Calculated properties

We ran rev-vdW-DF2 on the surface step CH₃C(CH)O* + O* → CH₃C(C)O* + OH* on the (321) face of molybdenum (remark: this method missed its lab check) and found that its activation barrier from the separately adsorbed reactants is 1.22 eV.
When the surface step CHCHCCHCHC* + O* → CCHCHCCHC* + OH* on the (10-11) face of ruthenium is calculated with RPBE//rev-vdW-DF2, the activation barrier from the separately adsorbed reactants is 1.54 eV.
We ran rev-vdW-DF2 on the reaction Al(CH3)* + H* → Al* + CH4* on Rh(111) (remark: this method missed its lab check) and found that its activation barrier from the separately adsorbed reactants is 1.61 eV.
We ran rev-vdW-DF2 on the reaction Ir(acac)(CO)2* + H* → Ir(CO)2* + Hacac* on Ir(111) (Hacac: acetylacetone (enol), acac: acetylacetonate) (remark: this method missed its lab check; the saddle is only one stage's, and another may be higher; DFT didn't follow the whole path; the saddle is mainly another motion than the bond's breaking) and found that its activation barrier from the separately adsorbed reactants is 1.66 eV.